Computed values

short-circuited V(001)/PbZr₀.₅Ti₀.₅O₃(001)/V(001) capacitor with a tetragonal P4mm film, 16 cation planes thick, ending in (Zr,Ti)O2 below and PbO above, ordered alloy, bcc V strained to fit the film, single domain; spin-polarized r2SCAN+rVV10 on geometries relaxed without spin (remark: not checked against measurements; the electrode is strained by up to 5.3%; an interface reacted; an energy is sensitive to spin); energy difference between the polarities (polarized up minus down) 0.52 J/m²
a shorted capacitor of polar (Pca21) Hf0.5Zr0.5O2 (001) between W(110) electrodes, 8 cation planes thick, ordered alloy, bcc W strained to fit the film, abrupt single-domain model, polarization counted from cubic fluorite, with Sr in place of all the outermost cations and 1 O removed for each outermost cation at its top interface; PBEsol with a finer k-mesh on r2SCAN+rVV10 geometries (remark: not checked against measurements; an energy is sensitive to the k-mesh); energy difference between the polarities (polarized up minus down) 0.04 J/m²
a shorted capacitor of polar (Pca21) HfO2 (001) between Ti-ended TiN(111) electrodes, 8 cation planes thick, rock-salt TiN strained to fit the film, abrupt single-domain model, polarization counted from cubic fluorite, with 1 O added for each outermost cation at its top interface; PBEsol with a finer k-mesh on r2SCAN+rVV10 geometries (remark: not checked against measurements); energy difference between the polarities (polarized up minus down) -0.44 J/m²
a shorted capacitor of tetragonal (P4mm) PbZr0.5Ti0.5O3 (001) between Ir-ended IrAl(001) electrodes, 16 cation planes thick, ending in (Zr,Ti)O2 below and PbO above, ordered alloy, CsCl-type IrAl strained to fit the film, abrupt single-domain model; r2SCAN+rVV10 (remark: not checked against measurements; the electrode is strained by up to 5.7%; an energy is sensitive to the k-mesh); energy difference between the polarities (polarized up minus down) -0.68 J/m²
shorted MIM capacitor with a wurtzite Al₀.₆₇Sc₀.₃₃N(0001) dielectric and Mo(110) electrodes, 8 cation planes thick, ordered alloy with zigzag chains of the rarer cation, bcc Mo strained to fit the film, single domain, with Y in place of all the outermost cations at its top interface; spin-polarized r2SCAN+rVV10 on geometries relaxed without spin (remark: not checked against measurements; an interface reacted; an energy is sensitive to spin); energy difference between the polarities (polarized up minus down) 0.12 J/m²
orthorhombic (Pca2_1) Hf₀.₅Zr₀.₅O₂(001) ferroelectric capacitor with O-terminated IrO₂(100) electrodes at zero bias, 8 cation planes thick, ordered alloy, rutile IrO2 strained to fit the film, abrupt single-domain model, polarization counted from cubic fluorite, with 1/2 O added and 1/2 H added for each outermost cation at its top interface; PBEsol on r2SCAN+rVV10 geometries (remark: not checked against measurements); energy difference between the polarities (polarized up minus down) -0.89 J/m²
shorted MIM capacitor with a wurtzite AlN(0001) dielectric and Pt(111) electrodes, 8 cation planes thick, fcc Pt strained to fit the film, abrupt single-domain model, with 1 N removed and 1 O added for each outermost cation at its top interface; PBEsol with a finer k-mesh on r2SCAN+rVV10 geometries (remark: not checked against measurements; an electrode reconstructed); energy difference between the polarities (polarized up minus down) 1.10 J/m²
orthorhombic (Pca2_1) ZrO₂(001) ferroelectric capacitor with Ti-terminated TiN(111) electrodes at zero bias, 8 cation planes thick, rock-salt TiN strained to fit the film, abrupt single-domain model, polarization counted from cubic fluorite, with 1/2 N added for each outermost cation at its top interface; LDA on r2SCAN+rVV10 geometries (remark: not checked against measurements); energy difference between the polarities (polarized up minus down) -0.25 J/m²